Simulation summary

Within GGA-PBE, orthorhombic SrAlInS$_4$ (space group Ama2) is found to have a theoretical density of 3.337 g/cm³, a mean nearest-neighbor separation of 2.425 Å, a cell parameter a of 10.67 Å, a unit-cell edge length b of 10.57 Å, a lattice parameter c of 6.311 Å and a mean interatomic distance between indium and its 4 nearest neighbouring atoms of 2.503 Å.
When Y2MgS4 (α, Yb3S4 type, Pnma) is measured, the density is 3.62 g/cm³ (low-temperature modification, direct density measurement). Within GGA-PBEsol, spinel Y$_2$MgS$_4$ (space group Fd$\bar{3}$m) is found to have a theoretical density of 3.257 g/cm³, a mean nearest-neighbor separation of 2.547 Å, a cell parameter a of 11.05 Å and a mean interatomic distance between magnesium and its 4 nearest neighbouring atoms of 2.482 Å.
monoclinic NaLi$_2$Sc$_3$N$_3$Cl$_3$ (space group Cm) was studied in GGA-PBEsol, where its theoretical density equals 3.020 g/cm³, its mean nearest-neighbor separation equals 2.281 Å, its cell parameter a equals 5.757 Å, its unit-cell edge length b equals 9.972 Å, its lattice parameter c equals 6.424 Å and its conventional unit-cell parameter β equals 107.4 deg.
Within r²SCAN, tetragonal Sc$_2$MnAlC (space group P4/mmm) is found to have a theoretical density of 3.993 g/cm³, a mean nearest-neighbor separation of 2.235 Å, a mean interatomic distance between manganese and its 2 nearest neighbouring atoms of 1.848 Å and a mean interatomic distance between scandium and its 2 nearest neighbouring atoms of 2.274 Å.
tetragonal Hf$_4$TiSnSi$_2$O$_{16}$ (space group P$\bar{4}$m2) was studied in LDA, where its theoretical density equals 7.271 g/cm³, its mean nearest-neighbor separation equals 1.797 Å, its cell parameter a equals 6.616 Å, its lattice parameter c equals 6.222 Å, its mean interatomic distance between tin and its 4 nearest neighbouring atoms equals 1.896 Å and its mean interatomic distance between titanium and its 4 nearest neighbouring atoms equals 1.783 Å.
Within GGA-PBEsol, rhombohedral AlGa2InO6 (space group R3, no. 146) is found to have a theoretical density of 6.183 g/cm³, a mean nearest-neighbor separation of 1.936 Å, a cell parameter a of 5.074 Å, a lattice parameter c of 13.63 Å, a mean interatomic distance between indium and its 6 nearest neighbouring atoms of 2.172 Å and a mean interatomic distance between aluminum and its 6 nearest neighbouring atoms of 1.932 Å.
cubic Na$_4$ClF$_3$ (space group Pm$\bar{3}$m) was studied in GGA-PBE, where its theoretical density equals 2.381 g/cm³, its mean nearest-neighbor separation equals 2.524 Å, its cell parameter a equals 5.048 Å, its mean interatomic distance between fluorine and its 6 nearest neighbouring atoms equals 2.524 Å and its mean interatomic distance between chlorine and its 6 nearest neighbouring atoms equals 2.524 Å.
Within GGA-PBEsol, hexagonal BaFeNiAl$_9$ (space group P$\bar{6}$m2) is found to have a theoretical density of 3.865 g/cm³, a mean nearest-neighbor separation of 2.512 Å, a cell parameter a of 7.894 Å, a lattice parameter c of 3.939 Å, a mean interatomic distance between iron and its 9 nearest neighbouring atoms of 2.440 Å and a mean interatomic distance between nickel and its 9 nearest neighbouring atoms of 2.473 Å.
Ga6As3PSb2 (space group P1) was studied in GGA-PBEsol, where its theoretical density equals 5.289 g/cm³, its mean nearest-neighbor separation equals 2.444 Å, its cell parameter a equals 7.065 Å, its unit-cell edge length b equals 7.066 Å, its lattice parameter c equals 7.066 Å and its mean interatomic distance between arsenic and its 4 nearest neighbouring atoms equals 2.464 Å.
Within r²SCAN, hexagonal LiSe (space group P6$_3$/mmc) is found to have a theoretical density of 3.694 g/cm³, a mean nearest-neighbor separation of 2.581 Å, a cell parameter a of 4.181 Å, a lattice parameter c of 10.20 Å and an average distance from Se to the nearest atom of 2.432 Å.
Within GGA-PBE, monoclinic In$_2$GaAlSbAs$_3$ (space group Cm) is found to have a theoretical density of 4.964 g/cm³, a mean nearest-neighbor separation of 2.555 Å, a cell parameter a of 28.17 Å, a unit-cell edge length b of 4.304 Å, a lattice parameter c of 7.454 Å and a conventional unit-cell parameter β of 95.05 deg.
Within GGA-PBEsol, cubic Ag$_4$IBr$_3$ (space group Pm$\bar{3}$m) is found to have a theoretical density of 6.938 g/cm³, a mean nearest-neighbor separation of 2.880 Å, a cell parameter a of 5.759 Å, a mean interatomic distance between bromine and its 6 nearest neighbouring atoms of 2.880 Å and a mean interatomic distance between iodine and its 6 nearest neighbouring atoms of 2.880 Å.
KPt2Se3 (space group R-3m) was studied in GGA-PBEsol, where its theoretical density equals 7.356 g/cm³, its mean nearest-neighbor separation equals 2.593 Å, its cell parameter a equals 7.410 Å and its mean interatomic distance between potassium and its 19 nearest neighbouring atoms equals 3.879 Å.
Within GGA-PBE, cubic B$_4$SbAs$_3$ (space group P$\bar{4}$3m) is found to have a theoretical density of 5.377 g/cm³, a mean nearest-neighbor separation of 2.125 Å, a cell parameter a of 4.938 Å, a mean interatomic distance between arsenic and its 4 nearest neighbouring atoms of 2.112 Å and a mean interatomic distance between antimony and its 4 nearest neighbouring atoms of 2.221 Å.
Within GGA-PBE, tetragonal ZnCdO$_2$ (space group P$\bar{4}$m2) is found to have a theoretical density of 6.011 g/cm³, a mean nearest-neighbor separation of 2.066 Å, a mean interatomic distance between cadmium and its 4 nearest neighbouring atoms of 2.217 Å and a mean interatomic distance between zinc and its 4 nearest neighbouring atoms of 2.015 Å.
orthorhombic RhCo$_3$Ni (space group Imm2) was studied in GGA-PBEsol, where its theoretical density equals 10.08 g/cm³, its mean nearest-neighbor separation equals 2.418 Å, its cell parameter a equals 2.529 Å, its unit-cell edge length b equals 3.502 Å, its lattice parameter c equals 12.59 Å and its mean interatomic distance between cobalt and its 12 nearest neighbouring atoms equals 2.491 Å.
In4AsP3 (space group P-43m) was studied in GGA-PBE, where its theoretical density equals 4.788 g/cm³, its mean nearest-neighbor separation equals 2.597 Å, its cell parameter a equals 6.014 Å, its mean interatomic distance between arsenic and its 4 nearest neighbouring atoms equals 2.647 Å and its mean interatomic distance between phosphorus and its 4 nearest neighbouring atoms equals 2.590 Å.
monoclinic Hf$_2$ZrC$_3$ (space group C2/m) was studied in r²SCAN, where its theoretical density equals 10.59 g/cm³, its mean nearest-neighbor separation equals 2.320 Å, its cell parameter a equals 10.93 Å, its unit-cell edge length b equals 3.296 Å, its lattice parameter c equals 9.320 Å and its conventional unit-cell parameter β equals 115.2 deg.
Within r²SCAN, Cd3ZnSe4 (space group Amm2) is found to have a theoretical density of 5.469 g/cm³, a mean nearest-neighbor separation of 2.557 Å, a cell parameter a of 4.244 Å, a unit-cell edge length b of 8.519 Å, a lattice parameter c of 12.07 Å and a mean interatomic distance between selenium and its 4 nearest neighbouring atoms of 2.609 Å.
monoclinic Sn$_2$Ge$_2$CSi$_7$ (space group Cm) was studied in GGA-PBE, where its theoretical density equals 3.865 g/cm³, its mean nearest-neighbor separation equals 2.271 Å, its cell parameter a equals 12.92 Å, its unit-cell edge length b equals 3.906 Å, its lattice parameter c equals 11.11 Å and its conventional unit-cell parameter β equals 115.0 deg.
AlGaF6 (space group P4/mmm) was studied in GGA-PBEsol, where its theoretical density equals 3.375 g/cm³, its mean nearest-neighbor separation equals 1.832 Å, its mean interatomic distance between aluminum and its 6 nearest neighbouring atoms equals 1.829 Å and its mean interatomic distance between gallium and its 6 nearest neighbouring atoms equals 1.899 Å.
Within GGA-PBE, orthorhombic TaNbTi$_6$Si$_8$ (space group Fmmm) is found to have a theoretical density of 5.422 g/cm³, a mean nearest-neighbor separation of 2.602 Å, a cell parameter a of 7.178 Å, a unit-cell edge length b of 8.851 Å, a lattice parameter c of 15.15 Å and a mean interatomic distance between niobium and its 12 nearest neighbouring atoms of 2.797 Å.
Within GGA-PBE, monoclinic In$_9$AlGa$_2$As$_{12}$ (space group Cm) is found to have a theoretical density of 5.158 g/cm³, a mean nearest-neighbor separation of 2.603 Å, a cell parameter a of 7.447 Å, a unit-cell edge length b of 12.90 Å, a lattice parameter c of 14.29 Å and a conventional unit-cell parameter β of 100.0 deg.
Within GGA-PBE, Sn4SeS3 (space group Pm-3m) is found to have a theoretical density of 5.281 g/cm³, a mean nearest-neighbor separation of 2.945 Å, a cell parameter a of 5.891 Å and a mean interatomic distance between tin and its 6 nearest neighbouring atoms of 2.945 Å.